Computed values

hydroxylated SnO$_2$(110) surface of rutile carrying 4.7 terminal plus 4.7 bridging OH per nm², surface O atom (bonded to 2 Sn, and to Ga of the adsorbate; 0.7 Å below the adsorbate-free surface's top heavy atom) beside the adsorbed product of the step O-GaMe2* + H2O → O-GaMe(OH)* + CH4 (earlier: GaMe3 binds at O-H and loses Me as CH4), adsorbate coverage of 0.78 per nm² by r²SCAN+rVV10 (remark: the product may have lower forms) -> minimum O–Sn bond length 2.06 Å, longest O–Sn bond length 2.07 Å, interatomic distance of the O-Ga bond (substrate to adsorbate) 1.91 Å